First-principles data

The O atom (of those within 4 Å) whose 1s level changes most at an O vacancy (charge +2) in amorphous In-Ga-Zn oxide (In:Ga:Zn = 1:4:1) was studied in DFT (r2SCAN) (remark: such values missed their lab check; a learned potential made the glass; most sites include a lasting rearrangement of the glass), where its ¹⁷O NMR quadrupolar coupling magnitude abs(C_Q), averaged over the 3 sites with 1 O–Ga and 2 O–Zn bonds each equals 4.30 MHz, its ¹⁷O NMR quadrupolar coupling magnitude abs(C_Q), averaged over the 3 sites with 2 O–In and 2 O–Ga bonds each equals 2.79 MHz, its ¹⁷O NMR quadrupolar coupling magnitude abs(C_Q), averaged over the 5 sites with 1 O–In and 2 O–Ga bonds each equals 5.10 MHz and its mean ¹⁷O abs(C_Q), 3 sites bonded to 1 In, 1 Ga and 1 Zn equals 5.51 MHz.

A hydroxyl's O at interstitial H (charge +1) in amorphous InGaZnO4 (a-InGaZnO4) was studied in LAK on r2SCAN geometries (remark: such values missed their lab check; a learned potential made the glass; some sites aren't minima in HSE06; some sites include a lasting rearrangement of the glass), where its average absolute ¹⁷O quadrupole coupling constant C_Q for 66 sites equals 5.79 MHz, its ¹⁷O C_Q magnitude (min of 66 sites) equals 3.58 MHz, its unsigned ¹⁷O QCC (C_Q), max. over 66 sites equals 7.76 MHz and its 1σ width of the distribution of oxygen-17 quadrupolar coupling (C_Q) magnitudes over 66 sites equals 0.87 MHz.

Within LAK on r2SCAN geometries, a hydroxyl's O at interstitial H (charge -1; with two electrons trapped on metals) in amorphous In-Ga-Zn oxide (In:Ga:Zn = 3:2:1) (remark: such values missed their lab check; a learned potential made the glass; most sites may ionize in a larger cell; some sites aren't minima in HSE06; some sites include a lasting rearrangement of the glass; most sites are probably less stable than at charge +1) is found to have a mean abs(C_Q) of ¹⁷O over 3 sites coordinated by 3 In of 5.78 MHz, a ¹⁷O NMR quadrupolar coupling magnitude abs(C_Q), averaged over the 6 sites with 1 O–In and 1 O–Ga bonds each of 6.17 MHz and a mean ¹⁷O abs(C_Q), 3 sites bonded to 1 In, 1 Ga and 1 Zn of 5.71 MHz.

The O atom (of those within 4 Å) whose 1s level changes most at an O vacancy holding one H (charge -1; with two electrons trapped on metals) in indium zinc oxide (amorphous, 1 In per 1 Zn) was studied in LAK on r2SCAN geometries (remark: such values missed their lab check; a learned potential made the glass; most sites may ionize in a larger cell; some sites aren't minima in HSE06; most sites are probably less stable than at charge +1), where its average absolute ¹⁷O quadrupole coupling constant C_Q for 18 sites equals 2.86 MHz, its ¹⁷O C_Q magnitude (min of 18 sites) equals 1.77 MHz, its unsigned ¹⁷O QCC (C_Q), max. over 18 sites equals 4.46 MHz, its 1σ width of the distribution of oxygen-17 quadrupolar coupling (C_Q) magnitudes over 18 sites equals 0.69 MHz, its ¹⁷O NMR quadrupolar coupling magnitude abs(C_Q), averaged over the 8 sites with 2 O–In and 2 O–Zn bonds each equals 2.72 MHz and its ¹⁷O NMR quadrupolar coupling magnitude abs(C_Q), averaged over the 3 sites with 3 O–In and 1 O–Zn bonds each equals 2.51 MHz.